compound, symmetry, observed, method, result
AgCd₂AlTe₄, No. 121, -, hybrid DFT (HSE06), enthalpy of formation -0.5 eV/atom
Ca3AlN3, P63/m, "Ca3AlN3 (monoclinic, P21/c): density 2.993 g/cm³ (single crystal, calculated from X-ray cell)", DFT (r2SCAN), ρ 2.81 g/cm3; energy relative to competing phases 70 meV atom⁻¹; atomization energy per atom 4.60 eV/atom
Bi₃AsTe₆, No. 160, -, r2SCAN+D4, volume 34 Å³/atom
Cr3Si-type Mo₃Pt, -, -, DFT (r2SCAN), modulus of elasticity in shear 90 GPa; elastic modulus 244 GPa
La₄ThSbTe₄ (001), No. 87, -, r2SCAN+rVV10, WF 3.1 eV
Ta₅W₅Mo₂, No. 12, -, DFT (r2SCAN), electron-phonon resistivity at 300 K 8 μΩ-cm
D022 TaGa₃, -, -, DFT (r2SCAN), enthalpy of formation -0.2 eV/atom
Ba₂Ta₂O₇, No. 63, -, r2SCANh, net spin moment 0.0 μ_B/atom
Nd₃GaO₆, No. 36, -, HSE06+D3, enthalpy of formation -3.2 eV/atom
YZr₂N₃ (10-13), No. 164, -, DFT (r2SCAN), WF 2.4 eV
YPdGa, No. 62, -, "r2SCAN, from the Fermi surface", average plasma frequency ωp 3.78 eV
YMnFeO₅, No. 55, -, r2SCAN+U, ρ 5.25 g/cm3; energy relative to competing phases -16 meV atom⁻¹